First-principles data

Calculations on tetragonal SrPd₂GaP (space group I4mm, No. 107) with TPSS yield a density of states within about 0.2 eV of the Fermi level of 0.576 states/eV per atom.
With HISS, we obtain for tetragonal Ru₄CoAu₄ (space group I4/mmm, No. 139) (-3.6% (100) biaxial strain, out-of-plane dimension fixed) a density of states within about 0.2 eV of the Fermi level of 0.419 states/eV per atom, a spin polarisation near the Fermi level of -5.04 % and a largest spin moment on one atom of 2.501 μB.
With DFT (LDA), we obtain for rhombohedral Ti₂W₃ (space group R3̄m, No. 166) a density of states within about 0.2 eV of the Fermi level of 1.168 states/eV per atom.
With r2SCAN+SOC, we obtain for rhombohedral BaMgZn₂ (space group R3m, No. 160) (uniaxially strained by -2% along [0001]) a density of states within about 0.2 eV of the Fermi level of 0.690 states/eV per atom, a mean Fermi velocity of 4.056 10⁵ m/s and a uniaxial stress, positive in tension of -0.940 GPa.
Calculations on monoclinic Cr₂TaHfC₄ (space group P2/m, No. 10) with DFT-PBEsol (remark: not the ground state) yield a density of states within about 0.2 eV of the Fermi level of 0.679 states/eV per atom, a spin polarisation near the Fermi level of 47.43 %, a shear modulus (Hill average) of 170.6 GPa, a Young's modulus (Hill average) of 421.0 GPa, a largest spin moment on one atom of 1.522 μB and a Poisson's ratio (Hill average) of 0.234.
With SG4, we obtain for cubic KOsO₃ a density of states within about 0.2 eV of the Fermi level of 0.594 states/eV per atom, a shear modulus (Hill average) of 110.5 GPa, a Young's modulus (Hill average) of 282.9 GPa, an elastic constant C11 of 411.4 GPa, an elastic constant C12 of 116.8 GPa and an elastic constant C44 of 90.97 GPa.
With DFT-r2SCAN, we obtain for tetragonal Ti₂V₂SiGe (space group I4mm, No. 107) (in the Hf₂V₂SiGe lattice) a density of states within about 0.2 eV of the Fermi level of 0.584 states/eV per atom.
Calculations on trigonal CuNi₃Au₃In₃ (space group P3m1, No. 156) with TASK yield a density of states within about 0.2 eV of the Fermi level of 0.416 states/eV per atom.
With DFT-PBEsol, we obtain for orthorhombic CdCoF₅ (space group Immm, No. 71) (+1.2% [010]/[001] shear strain) a density of states within about 0.2 eV of the Fermi level of 0.679 states/eV per atom, a largest spin moment on one atom of 2.975 μB, an energy relative to the unstrained cell of 0.039 meV/atom and a shear stress of 0.107 GPa.
With DFT-PBEsol, we obtain for hexagonal YNi₂Ga (space group P6₃/mmc, No. 194) a density of states within about 0.2 eV of the Fermi level of 0.563 states/eV per atom.
Calculations on orthorhombic La₂CuN₃ (space group Immm, No. 71) ((100) in-plane biaxial strain of +1.2%) with DFT-r2SCAN yield a density of states within about 0.2 eV of the Fermi level of 0.541 states/eV per atom, a spin polarisation near the Fermi level of -46.60 %, a largest spin moment on one atom of 0.137 μB, an energy relative to the unstrained cell of 4.010 meV/atom and a mean in-plane stress, positive in tension of 3.380 GPa.
Calculations on trigonal BaZrPd₂Sb₂ (space group P3̄m1, No. 164) (+3% (0001) biaxial strain, out-of-plane dimension fixed) with DFT (LDA) yield a density of states within about 0.2 eV of the Fermi level of 0.503 states/eV per atom.
Calculations on trigonal La₂NBr₂ (space group P3̄m1, No. 164) with rev-vdW-DF2 yield a density of states within about 0.2 eV of the Fermi level of 0.390 states/eV per atom.
Calculations on orthorhombic SnIn₂GeP₄ (space group Fmm2, No. 42) with DFT-r2SCAN yield a density of states within about 0.2 eV of the Fermi level of 0.094 states/eV per atom.
Calculations on tetragonal Ti₃Fe₄Ga (space group P4/mmm, No. 123) ((001) in-plane biaxial strain of +4.5%) with AM05 yield a density of states within about 0.2 eV of the Fermi level of 0.852 states/eV per atom.
Calculations on tetragonal NbRu₃ (space group I4/mmm, No. 139) (-3.6% strain along [001], no Poisson relaxation) with DFT (LDA) yield a density of states within about 0.2 eV of the Fermi level of 1.054 states/eV per atom, a mean Fermi velocity of 4.475 10⁵ m/s, an energy relative to the unstrained cell of 27.01 meV/atom and a uniaxial stress, positive in tension of -17.48 GPa.
Calculations on delta-Al₃Ni₂ (space group P3̄m1, No. 164) (+0.75% [11̄00]/[0001] shear strain) with DFT-PBEsol yield a density of states within about 0.2 eV of the Fermi level of 0.263 states/eV per atom, an energy relative to the unstrained cell of 0.214 meV/atom and a shear stress of 0.693 GPa.
Calculations on monoclinic Ni₂AgCu₅ (space group C2/m, No. 12) (uniaxially strained by +3% along [001]) with DFT-HSE06 yield a density of states within about 0.2 eV of the Fermi level of 0.248 states/eV per atom, a spin polarisation near the Fermi level of -12.73 % and a largest spin moment on one atom of 0.880 μB.
Calculations on CoAg (space group P3m1) with DFT-PBEsol yield a density of states within about 0.2 eV of the Fermi level of 0.585 states/eV per atom, a mean Fermi velocity of 4.700 10⁵ m/s, a spin polarisation near the Fermi level of -48.28 %, a largest spin moment on one atom of 1.703 μB, a magnetocrystalline anisotropy (positive for an easy axis) of 0.109 meV/atom and a magnetocrystalline anisotropy per volume (positive for an easy axis) of 1.277 MJ/m³.
With DFT-r2SCAN, we obtain for tetragonal PdCuSn₄ (space group P4/mmm, No. 123) a density of states within about 0.2 eV of the Fermi level of 0.317 states/eV per atom.
With DFT-PBEsol, we obtain for TiNi4Ga3 (space group I4/mmm) a density of states within about 0.2 eV of the Fermi level of 0.380 states/eV per atom.
With DFT-r2SCAN, we obtain for orthorhombic Au₂Pd₃NiIn₂ (space group Amm2, No. 38) a density of states within about 0.2 eV of the Fermi level of 0.322 states/eV per atom.
Calculations on triclinic CsHg (space group P1̄, No. 2) with r2SCAN+rVV10+SOC yield a density of states within about 0.2 eV of the Fermi level of 0.728 states/eV per atom.
With DFT-PBEsol, we obtain for Nd2Co2Al (space group Immm) (at 5 GPa) a density of states within about 0.2 eV of the Fermi level of 2.830 states/eV per atom, a spin polarisation near the Fermi level of 75.89 % and a largest spin moment on one atom of 2.984 μB.